First-principles data

With GGA-PBEsol, we obtain for CaAgI$_{5}$Br [#1] a formation energy of -0.86 eV per atom.